Computed values

Q: What does ωB97M-V//r2SCAN+rVV10 give for MeOH adsorbed on Si0.5Ge0.5(100), with OH on each dimer's Si and H on its Ge, on alternate sides of the row (molecular adsorption, coverage 0.82 nm⁻²) (remark: not checked against measurements; one random arrangement of the alloy)?
A: The ΔE_ads (negative means binding) is -0.69 eV.

Task: estimate the LAK on r2SCAN geometries result for an O atom (neighbours Ga at 1.81 Å (which has 4 O), Zn at 1.96 Å (4 O), Zn at 1.96 Å (4 O); 2.81 Å from the defect) at an O vacancy (charge 0; the missing O was bonded to 1 In, 1 Ga and 2 Zn; nearest metals In at 1.7 Å, Ga at 1.7 Å, Zn at 2.4 Å, Zn at 2.8 Å and In at 3.6 Å) in amorphous InGaZnO4 (remark: such values missed their lab check; a learned potential made the glass).
Answer: ¹⁷O NMR quadrupolar coupling parameter C_Q 4.54 MHz and electric field gradient asymmetry parameter 0.83

Task: estimate the rev-vdW-DF2 result for HCl/CoAl(110) with mixed Al/Co termination.
Answer: ZPE change on adsorption 0.01 eV, sum of net atomic Bader charges over the adsorbate -0.12 e, ΔWF on adsorption, 0.91 nm² per adsorbate 0.46 eV and highest unscaled harmonic adsorbate frequency ω_max 2284 1/cm

Task: estimate the ωB97M-V//ωB97X-D3(BJ) result for the gas-phase dissociative ionization e⁻ + Ru(CO)3(NH3) → Ru(CO)2(NH3) + CO⁺ + 2 e⁻ (remark: not checked against measurements).
Answer: E_th (thermochemical, 0 K) 15.76 eV

Task: estimate the HISS + transition-state theory with r2SCAN prefactors result for interstitial H in a non-crystalline In-Ga-Zn mixed oxide (In:Ga:Zn = 4:2:3 by moles of metal) (168-atom supercell, sample 4) (remark: a learned potential made the glass; the activation energy is too high, to judge by measurements).
Answer: common logarithm of the defect's diffusion coefficient in cm² s⁻¹, charge state +1, 100 °C -24.5, common logarithm of the defect's diffusion coefficient in cm² s⁻¹, charge state +1, 200 °C -19.5, common logarithm of the defect's diffusion coefficient in cm² s⁻¹, charge state +1, 300 °C -16.2 and common logarithm of the defect's diffusion coefficient in cm² s⁻¹, charge state +1, 400 °C -13.9

Task: estimate the LAK on r2SCAN geometries result for ZnO:Al (P6₃mc) with [Al] = 8.8×10²⁰ cm⁻³ (2.08% of Zn sites) (neutral dopants in a periodic supercell, undoped r2SCAN lattice parameters, without SOC) (remark: not checked against measurements).
Answer: impurity potential seen by electrons 1.05 eV from E_C at a crystal momentum transfer of 0.60 Å⁻¹ (rms matrix element × V_cell) 14 eV Å³

Q: What does PBE0-D3(BJ)/SMD//B3LYP-D4 give for the oxidation of the Si–H bond in the silicon cluster model SiH2(SiH3)–H by HO2⁻ in aqueous solution (multistep oxidation in 1 M etchant with 3 extra explicit solvent waters) (remark: this method missed its lab check; the change with temperature is unreliable)?
A: The lg(k/s⁻¹) per bond from Eyring theory at 80 °C and c(etchant) = 1 mol/L is 1.4.

Task: estimate the HSE06-D3(BJ)//r2SCAN+rVV10 result for the reaction C3H9Si* + H2O → C3H10OSi + H* at a full inhibitor layer of (dimethylamino)trimethylsilane (bound by SiMe3(NMe2) + H* → SiC3H9* + C2H7N; 3.9 per nm²) on a-Ta2O5 (4.7 OH/nm²) (1.27 nm² supercell) (remark: r2SCAN+rVV10 missed its lab check on layers' densities and losses; a higher saddle may lie on the way; one patch of a glass that a learned potential made; the slab has a lower form).
Answer: reaction barrier from the adsorbed state 1.77 eV and saddle-point energy relative to the isolated reactants 1.11 eV

Task: estimate the DD-RSH-CAM result for the point defect Sr_Hf in baddeleyite-type hafnium(IV) oxide.
Answer: shortest Sr–O bond length, q = -2 2.26 angstrom and displacement of Sr from the lattice site in charge state -2 0.09 angstrom

Task: estimate the r²SCAN result for the (C_O + Si_Zr) complex in monoclinic zirconium(IV) oxide [#14] (charge +2, on the O site with 3 Zr at 2.05 to 2.16 Å, atom: Si with 4 O at 1.72 to 1.86 Å and 1 C at 1.85 Å, part of the defect).
Answer: ground-state Bader charge of Si 3.07 e

Task: estimate the vdW-DF2 result for SiH2Cl2 on 1 ML fcc-site H preadsorbed on Co(0001) (molecular adsorption, coverage 1.19 nm⁻²) (remark: not checked against measurements).
Answer: ΔE_ads (negative means binding) -0.32 eV

Task: estimate the transition-state theory on HSE06-D3(BJ)//r2SCAN+rVV10 result for the reaction O-[C4H12NSi]* + MoOCl4 → O-MoCl4(O[C4H12NSi])* at a full inhibitor layer of bis(dimethylamino)dimethylsilane (bound by SiMe2(NMe2)2 + H* → SiC4H12N* + C2H7N; 2.1 per nm²) on a-SiO2 (4.1 OH/nm²) (1.45 nm² supercell, gas pressure 10 Pa) (remark: not checked against measurements; its electronic state is in doubt; one patch of a glass that a learned potential made; the adsorbed precursor is ionized, so this holds only at about one per cell; the product can fall back, so it assumes a further step that takes 1 s; the slab has a lower form; with estimated vibrations).
Answer: log10(r_net / s⁻¹) per site at 250 °C, competing reactions neglected -15.7, log10(r_net / s⁻¹) per site at 400 °C, competing reactions neglected -15.3 and log10(r_net / s⁻¹) per site at 550 °C, competing reactions neglected -15.1

Q: What does HSE06 on r2SCAN geometries give for an O atom (bonded to 2 In and 2 Ga at 1.87 to 2.38 Å) in non-crystalline In-Ga oxide of metal composition In:Ga = 1:2 (defect-free, melt-quenched sample 2) (remark: such values missed their lab check; a learned potential made the glass)?
A: The ¹⁷O NMR quadrupolar coupling parameter C_Q is 2.90 MHz.

Task: estimate the PBEsol on r2SCAN+rVV10 geometries result for an unsupported 4-cation-layer slab model of the rutile (P42/mnm) TiO2 (110) surface ((2×1) surface cell of 38 Å², 2 HCl adsorbed per side) (remark: not checked against measurements; these methods wrongly put other TiO2 phases below rutile).
Answer: E − E(bulk P42/mnm rutile + free HCl) at 0 K -61.3 meV per cation

Q: What does transition-state theory on optB88-vdW//r2SCAN+rVV10 (no better than guessing on published processes) give for the initial uptake of tricarbonyl(2,3-dimethylbutadiene)ruthenium after the inhibitor (dimethylamino)trimethylsilane (100 Pa; a full layer wherever it stays) on uncovered Ru(0001) vs. NH2/NH-terminated amorphous Si3N4 (4.3 and 4.3 per nm² respectively) (precursor partial pressure 10 Pa) (remark: r2SCAN+rVV10 missed its lab check on sticking probabilities; first steps on ideal surfaces, not a film's selectivity; one patch of a glass that a learned potential made; the slab has a lower form; this approach missed its lab check on selectivity; uptake on Ru(0001) is rough)?
A: The log10 of the ratio of the uptake rate on Ru(0001) to that on Si3N4 at 150 °C is 1.0, the log10 of the ratio of the uptake rate on Ru(0001) to that on Si3N4 at 250 °C is 0.4 and the log10 of the ratio of the uptake rate on Ru(0001) to that on Si3N4 at 350 °C is 0.0.

Q: What does HSE06 on r2SCAN geometries give for an O atom (bonded to 3 In; 3.82 Å from the defect) at interstitial H (charge -1; as a hydroxyl; nearest metals In at 2.4 Å, In at 2.4 Å, In at 2.5 Å, In at 2.9 Å and Ga at 3.0 Å) in amorphous In-Ga-Zn oxide (In:Ga:Zn = 4:1:1) (remark: such values missed their lab check; a learned potential made the glass; metals trap two of the electrons, and in HSE06 such forms are almost never as stable as charge +1; includes a lasting rearrangement of the glass)?
A: The ¹⁷O NMR quadrupolar coupling parameter C_Q is 4.82 MHz.

Task: estimate the r²SCAN result for an ordered alloy with Mg substituting for 1 of 16 Si atoms in elemental silicon [#227] (F-43m Si15Mg cell, zero net charge, (111)[11-2] shear deformation with all other strains free to relax).
Answer: volumetric strain at a shear strain of 21% -1.9 %, volumetric strain at a shear strain of 24.5% -2.6 %, volumetric strain at a shear strain of 28% -3.4 %, volumetric strain at a shear strain of 31.5% -4.6 %, volumetric strain at a shear strain of 35% -5.6 % and volumetric strain at a shear strain of 38.5% -6.6 %

Task: estimate the rev-vdW-DF2 result for the reaction Ru(C2H5)Cp(CO)2* → Ru(CH3CH)Cp(CO)2* + H* on Ru(0001) precovered with 5.0 O per nm² (surface cell area 1.59 nm²) (remark: this method missed its lab check on clean surfaces' barriers).
Answer: forward barrier E_a,fwd, referenced to the adsorbed reactant 0.43 eV, apparent activation energy relative to the gas-phase reactant -1.75 eV and transition-state energy relative to that on the clean surface, both referenced to the gas phase 0.77 eV

Task: estimate the HISS result for an O vacancy with added N near the interface of amorphous SiO2 on amorphous InGaZnO4 (6.4 Å into the amorphous InGaZnO4 from interface 1) (remark: one site in one model; not checked against measurements).
Answer: binding energy with respect to atomic N (positive = exothermic binding), q = 0 → 0 4.13 eV and binding energy E_b referenced to an isolated N atom, positive for a bound state, for the Fermi level at the conduction band minimum of amorphous InGaZnO4 5.23 eV

Q: What does HSE06 on r2SCAN geometries give for a Zn atom (bonded to 5 O; to 4 O without the defect; 3.96 Å from the defect) at an O vacancy holding two H (charge 0; as two H on metals; the missing O was bonded to 2 Ga and 1 Zn; nearest metals Ga at 1.7 Å, Zn at 1.9 Å, Ga at 2.9 Å, Zn at 3.4 Å and Zn at 3.6 Å) in amorphous Ga-Zn oxide (Ga:Zn = 1:5) (remark: such values missed their lab check; a learned potential made the glass; includes a lasting rearrangement of the glass)?
A: The zinc-67 quadrupolar coupling C_Q is 13.3 MHz.

Q: What does transition-state theory on rev-vdW-DF2//r2SCAN+rVV10 give for bis(cyclopentadienyl)dihydridomolybdenum adsorbed on (3 NH2 + 1 NH3) per 4 top Al atoms on AlN(0001) (1.00 nm² supercell) (remark: not checked against measurements; the polar slab has an unscreened field)?
A: The Arrhenius desorption activation energy of the intact molecule at 250 °C is 0.49 eV, the lg(k_des/s⁻¹), molecular desorption, T = 150 °C is 11.1, the lg(k_des/s⁻¹), molecular desorption, T = 250 °C is 12.2 and the lg(k_des/s⁻¹), molecular desorption, T = 350 °C is 12.9.

Task: estimate the PBE0-D3(BJ)//ωB97X-D3(BJ) result for RhCl(PF3)2 + N2H4 → Rh(NH2NH)(PF3)2 + HCl (gas-phase protonolysis) (remark: the same calculation in ωB97M-V missed its lab check on transition metals' reaction enthalpies).
Answer: enthalpy change from reactants to products at 298 K -8.2 kJ/mol

Task: estimate the r2SCAN+rVV10 result for a P4mm PbTiO3(001) slab between two SrO-terminated SrVO3(001) electrodes held at the same potential (17 cation planes thick, ending in TiO2, cubic perovskite SrVO3 strained to fit the film, abrupt single-domain model, planes counted from the interface that the polarization points away from) (remark: not checked against measurements).
Answer: average cation Bader charge in cation layer 13 2.30 e, average cation Bader charge in cation layer 14 1.43 e, average cation Bader charge in cation layer 15 2.29 e, average cation Bader charge in cation layer 16 1.42 e and average cation Bader charge in cation layer 17 2.27 e

Q: What does HSE06 on r2SCAN geometries give for an O atom (bonded to 3 Ga; to 4 Ga without the defect; 3.29 Å from the defect) at an O vacancy (charge +2; the missing O was bonded to 1 Ga and 2 Zn; nearest metals Ga at 1.8 Å, Zn at 2.1 Å, Zn at 2.2 Å, Ga at 3.2 Å and Zn at 3.5 Å) in non-crystalline Ga-Zn oxide of metal composition Ga:Zn = 1:1 (remark: such values missed their lab check; a learned potential made the glass)?
A: The ¹⁷O NMR quadrupolar coupling parameter C_Q is 4.69 MHz.